Calculated properties

elpasolite K2NaCrF6, (110) face, slab thickness = 5.8 Å | PBEsol | largest atomic spin magnetic moment: 2.446 μB
Hf6NiPd5Ga6 in No. 174, closely spaced impurity pair | TM (remark: doubtful: it includes the strain energy of another functional's geometry) | defect pairing energy (negative when pairing is favourable): -0.087 eV
BeAg2SnS4 in No. 121 | PBEsol | lowest Γ-point phonon frequency excluding acoustic modes (imaginary reported as negative): 50.69 cm^-1
YWN3 in No. 40, (100) face, slab thickness = 7.5 Å | r2SCAN+SOC | conduction band minimum below the vacuum level: 2.3 eV
AuAgSb in No. 216, (110) face, slab thickness = 18.2 Å | MGGAC | density of states within about 0.2 eV of the Fermi energy: 0.396 states/eV per atom
Ti3W in No. 63 | HSE06 | density of states within about 0.2 eV of the Fermi energy: 0.969 states/eV per atom
Rh8Ni in No. 139, (110) face, slab thickness = 22.5 Å | r2SCAN | γ_surf: 2.6 J m⁻²
Y4SnN2S in No. 187, point defect V_N⁰, 32-atom supercell, referenced to the pure elements | PBEsol | E_f: 4.5 eV
Mg5Au3 in No. 140, point defect Zn_Au (next to 10 Mg), Zn doping level: 16.7% | HSE06 (remark: doubtful) | density of states within about 0.4 eV of the Fermi energy: 0.206 states/eV per atom
Zr2CoNi in No. 11, (100) face, slab thickness = 9.8 Å | r2SCAN | γ_surf: 1.6 J m⁻²
Y2VIr2Rh in No. 12 | PBEsol | atomic volume: 17 Å^3/atom
V2MoAu in No. 123, point defect Hg_Au, 1 in every 8 substituted | WC | density of states within about 0.4 eV of the Fermi energy: 1.070 states/eV per atom
Ta3Nb4CN6 in No. 107 | HISS | density of states within about 0.4 eV of the Fermi energy: 0.325 states/eV per atom
Sc3SbSe2 in No. 15, (010) face, slab thickness = 17.6 Å | r2SCAN+SOC | WF: 3.7 eV
Ba4Sr5Ir in No. 139, point defect Ir_i⁰, 30-atom supercell, referenced to the pure elements | r2SCAN | E_f: -0.4 eV
LaY2Fe8Ni in R3m | MACE-MPA-0 (machine-learned potential) | GH: 46.13 GPa | isotropic Young's modulus in the Voigt–Reuss–Hill (VRH) scheme: 121.1 GPa | maximum zone-centre vibrational frequency of the computational cell: 227.1 cm^-1 | energy relative to the composition-weighted average of LaY2Ni9 and LaY2Fe9 in their R-3m forms: 19.11 meV atom⁻¹ | Poisson's ratio (Voigt–Reuss–Hill average): 0.313 | longitudinal sound velocity vl (polycrystalline): 4.866 km s⁻¹
YSc4Ir5 in No. 123, point defect Mg_Sc (8-fold site), 1 in every 16 substituted | HSE06 | calculated highest occupied to lowest unoccupied eigenvalue gap: 0.000 eV
Y3Cu2 in No. 65, (110) face, slab thickness = 8.5 Å | r2SCAN | density of states within about 0.2 eV of the Fermi energy: 1.116 states/eV per atom
Hf2TaNbGe2 in No. 71 | r2SCAN | atomic volume: 18 Å^3/atom
TiAlBr2Cl4 in No. 2 | MACE-MPA-0 (machine-learned potential) | B0: 26 GPa
Ta3W5 in No. 229, point defect W_Ta⁰, supercell size: 32 atoms, chemical potential limit: W-rich | r2SCAN | E_f: -0.2 eV
MgZrSb2 in P-3m1, (10-10) surface, 10.6 Å film | LDA | WF: 4.7 eV
Rb3O4F in I4/mmm | HSE06 (remark: doubtful: it includes the strain energy of another functional's geometry) | heat of formation: -1.0 eV/atom
La2PAs in No. 123, (110) face, slab thickness = 9.1 Å | HSE06 (remark: doubtful: this k-mesh is coarse for a metal) | ionization potential (IP): 3.9 eV